DFT results

Cd4 Hg1 S4 Se1 (space group No. 8), (010) face, 8.3-Å-thick slab
functional: HISS
computed E_gap: 2.67 eV

Pd1 Ta1 (space group No. 123)
functional: HSE06 hybrid DFT
computed E_gap: 0.00 eV

Al1 Ca1 Pt1 (space group No. 129), (100) face, 8.4-Å-thick slab
functional: HSE06 hybrid DFT
computed E_gap: 0.00 eV

L10 FeNi (space group No. 123)
functional: HSE06 hybrid DFT
computed E_gap: 0.00 eV

Ag2 Cu6 Rh1 (space group No. 44)
functional: r2SCAN meta-GGA
computed E_gap: 0.00 eV

Ba2Zn, (110) film, about 12 Å thick, with Ca for the outermost Ba
functional: HSE06 hybrid DFT
computed E_gap: 0.00 eV

Ga1 Ru2 V1 (space group No. 131)
functional: DFT (PBEsol)
computed E_gap: 0.00 eV

Au1 Cl2 K1 (space group No. 194), (11-20) face, 7.4-Å-thick slab
functional: HSE06 hybrid DFT
computed E_gap: 4.82 eV

Co2 In1 Y1 (space group No. 51)
functional: HSE06 hybrid DFT
computed E_gap: 0.00 eV

Ba1 O1, (10-10)-oriented film, ~8 Å thick, outermost Ba replaced by Ca
functional: HISS+SOC
computed E_gap: 3.30 eV

Al1 B1 N2 (space group No. 156)
functional: GW (G₀W₀@PBEsol)
computed E_gap: 5.63 eV

Ca1 Cl1 Fe1 O2 (space group No. 12), (100) face, 14.1-Å-thick slab
functional: HSE03
remark: not the ground state
computed E_gap: 1.93 eV

Cr1 V3 (space group No. 71), (010) face, 8.3-Å-thick slab
functional: DFT-LDA
computed E_gap: 0.00 eV

Ca1 Cl1 Cs2 I3 (space group No. 71), (010) face, 12.1-Å-thick slab
functional: r2SCAN+D3(BJ)
computed E_gap: 4.55 eV

K2Mg2AsBi (space group P4mm)
functional: HSE06 hybrid DFT
computed E_gap: 1.18 eV

SrIn2O4 (space group Fd-3m)
functional: HSE06 hybrid DFT
computed E_gap: 3.33 eV
experiment: SrIn2O4 (tunnel structure, Pnma): band gap 3.6 eV

Hg1 Se1 (space group No. 62), 2D form, thickness of 3 layers
functional: r2SCAN+rVV10
computed E_gap: 0.69 eV
experiment: bulk Hg1 Se1 (F-43m): band gap 0.0 eV (zero-gap material)

P1 Pd2 Sn1 (space group No. 62), (100) face, 13.8-Å-thick slab
functional: r2SCAN meta-GGA
computed E_gap: 0.00 eV

Pd20AgAu3 (space group I4/mmm)
functional: HSE06 hybrid DFT
computed E_gap: 0.00 eV

Hf3 N1 (space group No. 182), (11-20) face, 8.3-Å-thick slab
functional: HSE06 hybrid DFT
computed E_gap: 0.00 eV

Ca6 Ga1 Zn1 (space group No. 139), (100) face, 10.5-Å-thick slab
functional: HSE06 hybrid DFT
computed E_gap: 0.00 eV

Ag1 Ga1 Sr2 (space group No. 123), (110) face, 13.5-Å-thick slab
functional: AM05
computed E_gap: 0.00 eV

O6 Ru1 Sn1 Sr2 (space group No. 12)
functional: SCAN
remark: doubtful: the run may have ended in a false, metastable or unconverged electronic or spin state
computed E_gap: 0.00 eV

Ba3 Bi2 S8 (space group No. 164)
functional: LAK
computed E_gap: 0.60 eV